* Bi₂ZnO₆ (space group P4₂/mnm), under biaxial strain of +1% in the (001) plane: LAK strain energy E_s 1.508 meV/atom, average of the two in-plane principal stresses (tension taken as positive) 1.993 GPa